crystal, system, theory, remark, "lowest-energy-product ΔE for the same dissociation, from separated reactants, bonding may differ from the equation [eV]"
amorphous Al₂O₃ with a surface F coverage of 7.2 nm⁻², "etch step HCl(g) → Cl (on 1 Al) + H (on 1 O), with the surface's O-Al and O-Al parted (HCl splitting its H-Cl bond, starting over Al and O), 1.11 nm² cell", r2SCAN+rVV10, "not checked against measurements; one patch of a glass that a learned potential made; other bonds change too; the surface is metastable, as it has a lower form", -1.58